Calculated properties

With DFT-PBEsol, we obtain for a film, in (110) orientation, of MgIrZn (t ≈ 9 Å, outermost Mg atoms replaced with Al) a mean nearest-neighbour (NN) spacing of 2.566 Å, a thickness t measured between outermost atomic centres of 6.884 Å and a minimum distance d_min from a substitution site to any atom in the rest of the slab of 2.557 Å.